First-principles data

* vanadium trialuminide (I4/mmm, #139), 0.2 at.% excess Al, D022 structure: RPBE + transition-state theory with r2SCAN vibrations (remark: the same calculation in r2SCAN missed its lab check on diffusion in compounds; a lower path may exist; uses lower magnetic states in which it wasn't relaxed) activation energy for net-transport (non-tracer) diffusion of V along the c axis at 300 °C 4.42 eV, base-10 logarithm of the net-transport diffusion coefficient of vanadium along [001], as distinct from its tracer value, in cm²/s at 100 °C -59.3, base-10 logarithm of the net-transport diffusion coefficient of vanadium along [001], as distinct from its tracer value, in cm²/s at 300 °C -38.4, base-10 logarithm of the net-transport diffusion coefficient of vanadium along [001], as distinct from its tracer value, in cm²/s at 400 °C -32.7